Ag4ZnCdGe2Se6Te2 (Pm, #6) | r2SCAN | mean atomic volume: 27.2 Å3/atom
Sn3Ge2S5Se5 (P1, #1), P-on-S substitution (site 2 of 5), on 1 of 10 sublattice sites | SCAN+rVV10 | cell spin magnetic moment: 0.989 μ_B | largest single-site spin moment (m_max): 0.213 μ_B
ZrICl (Cm, #8) | r2SCAN+D3(BJ)-ATM | mean atomic volume: 28.9 Å3/atom
UPdIn (P-62m, #189), (10-10)-oriented surface, 6.2 Å thick layer | LDA | net spin moment: 0.89 Bohr magnetons per atom
CsRbLi4Sb2 (Pmm2, #25), neutral interstitial Rb, supercell of 32 atoms | r2SCAN (remark: doubtful) | cell spin magnetic moment: 0.000 μ_B | largest single-site spin moment (m_max): 0.000 μ_B
TaPt2Al5 (Fmmm, #69) | r2SCAN+rVV10+SOC | density of states within about 0.4 eV of the Fermi energy: 0.293 states/eV per atom
Sr3Ag2In9 (C2/m) | EV93 | density of states within about 0.4 eV of the Fermi energy: 0.293 states/eV per atom
Li2CdSiTe2Se2 (C2) | HSE06 | mean atomic volume: 27.0 Å3/atom